Calculated properties

Calculations on CdBi$_2$S$_4$ (R$\bar{3}$m, #166) (-0.75% uniaxial deformation along [1$\bar{1}$00]) with PBEsol+D3(BJ) yield a mean atomic volume of 22.7 A^3/atom. With DFT (PBEsol), we obtain for yttrium(III) sulfide (Y$_2$S$_3$) (Fddd, #70) a conduction-band effective mass of 0.43 m_e. With SevenNet-0 (machine-learned potential), we obtain for Zn5In2Se8 (I-4m2) a C$_{44}$ of 23.92 GPa, a Poisson's ratio (Voigt–Reuss–Hill average) of 0.309, a polycrystalline P-wave velocity of 3.533 km s⁻¹, a transverse elastic wave velocity in the polycrystal of 1.858 km s⁻¹ and a Debye temperature derived from elastic moduli of 208.9 K. With PET-MAD-S 1.6 (machine-learned potential), we obtain for Mg$_2$ZnSb$_2$ (P3m1, #156) a mean atomic volume of 24.7 A^3/atom.